C (space group Fd-3m), O on C's site next to O on C's site, charge -1, spin 1/2, about Cs symmetry, nucleus: C with 4 C at 1.49 to 1.55 Å, 1.49 Å from the atom with the most spin by hybrid DFT (HSE06) -> isotropic HFCC for ¹³C -24.3 MHz, b(¹³C) (where A∥ = a + 2b) 0.91 MHz, ∫(ρ↑ − ρ↓) dV over the atom's Voronoi cell -0.006 electrons, s contribution to the site's PAW-sphere spin magnetisation -0.004 electrons, spin-up minus spin-down p occupation in the atom's PAW sphere -0.017 electrons
4H-SiC, Ru-on-Si substitution (Ru(Si)), 4H polytype, charge +1, spin 1/2, on the hexagonal site of Si, about C1 symmetry, nucleus: C with 3 Si at 1.90 to 1.91 Å and 1 Ru at 1.95 Å, 1.95 Å from the atom with the most spin, mean of 3 alike by DD-PBE0 on HSE06 geometries (remark: sensitive to the k-mesh) -> isotropic HFCC for ¹³C -9.35 MHz, b(¹³C) (where A∥ = a + 2b) 3.87 MHz, ∫(ρ↑ − ρ↓) dV over the atom's Voronoi cell 0.024 electrons